Simulation summary

r2SCAN predicts that hexagonal Th7Rh3 intermetallic in P6_3mc, No. 186 has a width of hyperbolic range of 0.00 eV and a mean interband ε2 from 800 to 2500 nm of 80. r2SCAN gives Ag4SeF in P21/m a nearest neighbours (Ag–F) of 2.21 Å and a nearest neighbours (Ag–Se) of 2.58 Å.